Simulation summary

According to DFT (r2SCAN), the Si(Al)-B(Al) complex in AlN (q = -1) has a N Bader charge (one atom, 1.5 Å from the defect center) of -2.31 e, a N Bader charge (one atom, 2.0 Å from the defect center) of -2.33 e, a N Bader charge (one atom, 2.1 Å from the defect center) of -2.33 e, an Al Bader charge (one atom, 2.5 Å from the defect center) of 2.39 e, an average partial charge from Bader analysis of 2 nitrogen atoms 2.5 Å away from the defect center of -2.39 e and a N Bader charge (one atom, 2.9 Å from the defect center) of -2.33 e.
According to r2SCAN on r2SCAN+rVV10 geometries, a surface N atom (bonded to 2 Si, and to Zr of the adsorbate; 0.3 Å below the adsorbate-free surface's top heavy atom; one of 3 alike) beside intact adsorbed ZrCp(NMe2)3 on clean β-Si₃N₄(0001) slab (adsorbate coverage of 0.67 per nm²) (remark: the surface is metastable, as it has a lower form; partly dissociated, with a bond stretched by over 18%) has a Bader charge on N in the ground state of -2.14 e, a Bader charge on core-ionised N, counting the hole's positive charge of -1.64 e and a spread of the N 1s initial-state shifts across like atoms (highest minus lowest) of 0.21 eV.
At the DFT (r2SCAN) level, the In(Ga)-Al(Ga) complex in GaN (charge 0, atom: N with 1 Al at 1.87 Å, 2 Ga at 1.93 to 1.94 Å and 1 In at 2.11 Å, 1.9 Å from the defect) shows a ground-state Bader charge of N of -1.79 e and a defect-induced change in the Bader charge on nitrogen of -0.18 e.